First-principles data

| crystal | symmetry | case | method | remark | result | experimental value |
|---|---|---|---|---|---|---|
| NaZnSb (sodium zinc antimonide) | P4/nmm, no. 129 | (100) surface, 11.0 Å thick film | r2SCAN+D3(BJ) | - | electron affinity 3.48 eV | - |
| ScGa2AlO6 | R3 | Ge substituting for Al, 1 in 4 | LDA | doubtful: it includes the strain energy of another functional's geometry | substitutional energy 5.63 eV | - |
| ordered Mg₀.₅Zn₀.₅O | Pmc2₁, no. 26 | (010) surface, 11.2 Å thick film | LDA | - | electron affinity 3.62 eV | - |
| 1T-HfS₂ | P3̄m1, no. 164 | 2D form, layer count 1 | LDA | - | electron affinity 5.41 eV | - |
| SrNiO₂ (strontium nickel oxide) | Cmcm, no. 63 | (001) surface, 5.6 Å thick film | GGA-PBEsol | - | surface energy per unit area 1.12 J/m^2 | - |
| intermetallic Ag₂CoSn | F4̄3m, no. 216 | (110) surface, 4.5 Å thick film | GGA-PBEsol | - | surface energy per unit area 0.91 J/m^2 | - |
| In5PAs4 | Cm | neutral As vacancy (site 3 of 4), 30-atom cell | GGA-PBEsol | doubtful | total spin moment m_s of the cell 0.066 μ_B; largest atomic spin magnetic moment 0.008 μ_B | - |
| rock-salt LiF | - | neutral vacancy on the fluorine sublattice (V_{F}), in the lithium-rich limit, using a cell of 54 atoms | r²SCAN | doubtful: it includes the strain energy of another functional's geometry | formation energy E_f 1.08 eV | - |
| CsRbTiF₆ (cesium rubidium titanium fluoride) | P3m1, no. 156 | (112̄0) surface, 6.0 Å thick film | GGA-PBEsol | - | surface energy per unit area 0.25 J/m^2 | - |
| intermetallic Cu₃Sn | P6₃/mmc, no. 194 | - | rev-vdW-DF2 | - | density of states N(E) averaged over approximately E_F ± 0.4 eV 0.254 states/eV per atom | - |
| ThS3 | P21/m | - | r2SCAN+D3(BJ) | - | compression modulus 35 GPa | - |
| intermetallic RhCo | R3̄m, no. 166 | (101̄0) surface, 6.1 Å thick film | r²SCAN | doubtful: it includes the strain energy of another functional's geometry | surface energy per unit area 2.33 J/m^2 | - |
| ordered Hf₀.₅Zr₀.₅O₂ | Pmmn, no. 59 | (010) surface, 5.4 Å thick film | GGA-PBE | - | average nearest-neighbor distance ⟨d_NN⟩ 2.064 Å; slab thickness between the outermost nuclei 3.952 Å; shortest interatomic distance 2.027 Å | - |
| TiVO₄ (titanium vanadium oxide) | Pc, no. 7 | - | optB88-vdW | - | total magnetic moment per atom 0.17 Bohr magnetons per atom | - |
| Ge4S2SeTe | Pm | - | optB86b-vdW | - | volume per atom 23.4 Å³ per atom | - |
| MgCdCl2Br2 | Cm | sheet, 1 layer | PBEsol+D3(BJ) | - | calculated smallest direct gap 3.769 eV | - |
| ordered Mg₀.₈Zn₀.₂O | I4/m, no. 87 | lithium at the zinc position (Li_{Zn}), 1 out of 4 | HSE | doubtful | total spin moment m_s of the cell 0.250 μ_B; largest atomic spin magnetic moment 0.159 μ_B | - |
| SnO₂ (tin oxide) | - | (001)-oriented film, with a thickness of about 8 Å | GGA-PBE | - | ionization potential 6.43 eV | - |
| rock-salt CsI | - | (001) surface, 15.6 Å thick film | PET-OMat-S (machine-learned potential) | - | surface energy per unit area 0.06 J/m^2 | - |
| layered LiTiO₂ | R3̄m, no. 166 | bismuth at the titanium position (Bi_{Ti}), 25% Bi-doped | r2SCAN+rVV10 | - | density of states N(E) averaged over approximately E_F ± 0.4 eV 0.453 states/eV per atom | - |
| BaI₂ (barium iodide) | P6̄2m, no. 189 | tellurium at the iodine position (Te_{I}) (11-fold site), 16.7% Te-doped | GGA-PBEsol | doubtful | largest atomic spin magnetic moment 0.581 μ_B | - |
| tetragonal HfO₂ | - | (100) surface, 10.8 Å thick film | PW91 | - | calculated smallest direct gap 3.896 eV | bulk HfO2 (phase not stated): smallest direct gap = 5.9 eV |
| intermetallic LiAl | R3̄m, no. 166 | neutral vacancy on the lithium sublattice (V_{Li}), 32-atom supercell at +2% (111) epitaxial strain | GGA-PBEsol | - | avg. 1NN radial relaxation around the defect (+ outward, − inward) -0.127 Å; maximum host-atom displacement Δr_max 0.231 Å | - |
| CoO (cobalt oxide) | - | (001)-oriented film, thickness ≈ 12 Å, Mn substituted for the outermost Co | GGA-PBEsol | doubtful | spin polarization P close to the Fermi level -70.90 % | - |